## Hf0.5Zr0.5O2 (polar orthorhombic, No. 29) doped with Ta on 3.12% of cation sites and N on 1.56% of anion sites, stress-free, one quasi-random Zr16Hf15TaO63N cell, single domain, axis 1 the long one and 3 along the polarization as counted from fluorite
r2SCAN+rVV10 results
remark: not checked against measurements
d33: -2.1 pm/V
d31: -2.9 pm/V
d32: -2.4 pm/V
d15: -2.9 pm/V
d24: 7.7 pm/V
thin-film piezoelectric coefficient d33,f along c, substrate-clamped: -3.75 pm/V

## polar orthorhombic (Pca21) ZrO2 with Y on 3.12% of the cation sites and V on 3.12% of the cation sites, stress-free, one quasi-random Zr30YVO64 cell, single domain, axis 1 the long one and 3 along the polarization as counted from fluorite
DFT-LDA results
remark: not checked against measurements
d33: -3.4 pm/V
d31: -2.9 pm/V
d32: -3.3 pm/V
d15: -2.8 pm/V
d24: 9.7 pm/V
thin-film piezoelectric coefficient d33,f along c, substrate-clamped: -5.39 pm/V

## polar orthorhombic (Pca21) ZrO2 with Sr on 3.12% of the cation sites and Mo on 3.12% of the cation sites, stress-free, one quasi-random Zr30SrMoO64 cell, single domain, axis 1 the long one and 3 along the polarization as counted from fluorite
DFT (PBEsol) results
remark: not checked against measurements
d33: -2.8 pm/V
d31: -5.5 pm/V
d32: -2.9 pm/V
d15: -4.1 pm/V
d24: 11.2 pm/V
thin-film piezoelectric coefficient d33,f along c, substrate-clamped: -5.36 pm/V

## polar orthorhombic (Pca21) Hf0.5Zr0.5O2 with Lu on 12.5% of the cation sites and Ta on 12.5% of the cation sites, stress-free, one quasi-random Hf12Zr12Lu4Ta4O64 cell, single domain, axis 1 the long one and 3 along the polarization as counted from fluorite
DFT (r2SCAN) results
remark: not checked against measurements
d33: -1.8 pm/V
d31: -5.3 pm/V
d32: -2.0 pm/V
d15: -4.3 pm/V
d24: 7.8 pm/V
thin-film piezoelectric coefficient d33,f along c, substrate-clamped: -3.82 pm/V

## B-La co-doped wurtzite AlN with 8.33% B and 8.33% La on the cation sites, stress-free, one quasi-random Al40B4La4N48 cell, single domain
DFT (PBEsol) results
remark: the same calculation in r2SCAN+rVV10 missed its lab check
d33: 8.6 pm/V
d31: -3.8 pm/V
d15: -5.7 pm/V
thin-film piezoelectric coefficient d33,f along c, substrate-clamped: 5.76 pm/V

## ZrO2 (polar orthorhombic, No. 29) doped with Al on 6.25% of cation sites and F on 3.12% of anion sites, stress-free, one quasi-random Zr30Al2O62F2 cell, single domain, axis 1 the long one and 3 along the polarization as counted from fluorite
hybrid DFT (HSE06) results
remark: not checked against measurements
d33: -1.6 pm/V
d31: -7.2 pm/V
d32: -2.0 pm/V
d15: -9.4 pm/V
d24: 8.6 pm/V
thin-film piezoelectric coefficient d33,f along c, substrate-clamped: -3.80 pm/V

## Zn-Si co-doped wurtzite GaN with 8.33% Zn and 8.33% Si on the cation sites, stress-free, one quasi-random Ga40Zn4Si4N48 cell, single domain
DFT (PBEsol) results
remark: the same calculation in r2SCAN+rVV10 missed its lab check
d33: 2.7 pm/V
d31: -1.5 pm/V
d15: -3.2 pm/V
thin-film piezoelectric coefficient d33,f along c, substrate-clamped: 1.91 pm/V

## polar orthorhombic (Pca21) Hf0.5Zr0.5O2 with Ni on 9.38% of the cation sites and compensating vacancies on 4.69% of the O sites, stress-free, one quasi-random Zr15Hf14Ni3O61 cell, single domain, axis 1 the long one and 3 along the polarization as counted from fluorite
hybrid DFT (HSE06) results
remark: not checked against measurements
d33: -1.0 pm/V
d31: -0.5 pm/V
d32: -1.4 pm/V
d15: 0.6 pm/V
d24: 16.8 pm/V
thin-film piezoelectric coefficient d33,f along c, substrate-clamped: -1.81 pm/V

## polar orthorhombic Hf0.5Zr0.5O2 (space group 29) with cation-site Sm at 18.8% and compensating O vacancies on 4.69% of the O sublattice, stress-free, one quasi-random Hf13Zr13Sm6O61 cell, single domain, axis 1 the long one and 3 along the polarization as counted from fluorite
hybrid DFT (HSE06) results
remark: not checked against measurements; the polar phase is strongly distorted; a more distorted form of the stress-free polar phase is lower
d33: -1.1 pm/V
d31: 0.2 pm/V
d32: -1.0 pm/V
d15: -0.7 pm/V
d24: 9.5 pm/V
thin-film piezoelectric coefficient d33,f along c, substrate-clamped: -1.39 pm/V

## HfO2 in the polar orthorhombic Pca2₁ phase with Al on 12.5% of the cation sublattice, layered by filling adjacent cation planes ⊥ b in turn, and charge-compensating vacancies on 3.12% of O sites, stress-free, Hf28Al4O62 cell, single domain, axis 1 the long one and 3 along the polarization as counted from fluorite
r2SCAN+rVV10 results
remark: not checked against measurements
d33: -2.8 pm/V
d31: -2.3 pm/V
d32: -1.5 pm/V
d15: -4.4 pm/V
d24: 5.0 pm/V
thin-film piezoelectric coefficient d33,f along c, substrate-clamped: -4.02 pm/V

## polar orthorhombic (Pca21) Hf0.5Zr0.5O2 with La on 12.5% of the cation sites and W on 6.25% of the cation sites, stress-free, one quasi-random Hf13Zr13La4W2O64 cell, single domain, axis 1 the long one and 3 along the polarization as counted from fluorite
hybrid DFT (HSE06) results
remark: not checked against measurements
d33: -3.9 pm/V
d31: -17.4 pm/V
d32: 1.9 pm/V
d15: -8.4 pm/V
d24: 4.2 pm/V
thin-film piezoelectric coefficient d33,f along c, substrate-clamped: -5.86 pm/V

## Nd-doped wurtzite GaN with Nd on 8.33% of cation sites, stress-free, one quasi-random Ga44Nd4N48 cell, single domain
DFT (r2SCAN) results
remark: the same calculation in r2SCAN+rVV10 missed its lab check
d33: 3.9 pm/V
d31: -1.9 pm/V
d15: -3.7 pm/V
thin-film piezoelectric coefficient d33,f along c, substrate-clamped: 2.69 pm/V

## Mg-Si co-doped wurtzite AlN with 4.17% Mg and 4.17% Si on the cation sites, stress-free, one quasi-random Al44Mg2Si2N48 cell, single domain
DFT-LDA results
remark: the same calculation in r2SCAN+rVV10 missed its lab check
d33: 6.0 pm/V
d31: -2.5 pm/V
d15: -3.2 pm/V
thin-film piezoelectric coefficient d33,f along c, substrate-clamped: 4.48 pm/V

## polar orthorhombic Hf0.5Zr0.5O2 (space group 29) with cation-site Fe at 6.25% and compensating O vacancies on 1.56% of the O sublattice, stress-free, one quasi-random Hf15Zr15Fe2O63 cell, single domain, axis 1 the long one and 3 along the polarization as counted from fluorite
DFT (r2SCAN) results
remark: not checked against measurements
d33: -2.0 pm/V
d31: -6.2 pm/V
d32: -2.6 pm/V
d15: -4.8 pm/V
d24: 8.1 pm/V
thin-film piezoelectric coefficient d33,f along c, substrate-clamped: -4.15 pm/V

## Mg-W co-doped wurtzite AlN with 6.25% Mg and 2.08% W on the cation sites, stress-free, one quasi-random Al44Mg3WN48 cell, single domain
r2SCAN+rVV10 results
remark: this method missed its lab check
d33: 6.6 pm/V
d31: -2.5 pm/V
d15: -2.6 pm/V
thin-film piezoelectric coefficient d33,f along c, substrate-clamped: 4.96 pm/V

## Sb-doped wurtzite GaN with Sb on 8.33% of cation sites, stress-free, one quasi-random Ga44Sb4N48 cell, single domain
r2SCAN+rVV10 results
remark: this method missed its lab check
d33: 0.5 pm/V
d31: -0.1 pm/V
d15: -3.2 pm/V
thin-film piezoelectric coefficient d33,f along c, substrate-clamped: 0.45 pm/V